Calculated properties

Q: What does r2SCAN give for AgZn3Ga3 (P63/m, No. 176)?
A: The unscreened free-carrier plasma energy ħω_p is 7.97 eV, the lowest of the three principal unscreened plasma energies is 7.13 eV, the lowest bulk plasmon energy is 12.75 eV, the LSPR quality factor −ε′/ε″ (λ = 633 nm) is 2.1, the solar absorptance αs (opaque) is 12 % and the visible light transmission (VLT) through a 10 nm film is 12 %.

Task: estimate the r2SCAN result for LaY11 (P6/mmm).
Answer: maximum integrated spin magnetization within an atomic sphere 0.37 μB

Task: estimate the r2SCAN result for Ca4PdZn (P4/mmm, No. 123).
Answer: real part of the dielectric constant at a wavelength of 633 nm -9.3 and ε2 at 633 nm 6.7

Task: estimate the r2SCAN result for CaCu2Sn (P63/mmc, No. 194).
Answer: real part of the dielectric constant at a wavelength of 633 nm -4.9 and ε2 at 633 nm 11